Simulation summary

Q: What does r²SCAN+rVV10 give for C10H12N4O (P2/c)?
A: The bulk modulus B is 13 GPa.

Q: What does DFT-r2SCAN give for BaPd2InAl (P4/nmm)?
A: The PDOS(E_F) of barium 5d orbitals per eV per atom of Ba is 0.55, the PDOS(E_F) of palladium 4d orbitals per eV per atom of Pd is 0.21, the PDOS(E_F) of indium 5s orbitals per eV per atom of In is 0.063, the PDOS(E_F) of indium 5p orbitals per eV per atom of In is 0.83 and the PDOS(E_F) of aluminum 3p orbitals per eV per atom of Al is 0.49.

Q: What does DFT-r2SCAN give for Li2CaIn (Fm-3m)?
A: The ΔH_f is -0.35 eV per atom.

Q: What does r²SCAN+rVV10 give for lanthanum diselenide (P4bm)?
A: The electron effective mass m* is 0.41 m_e.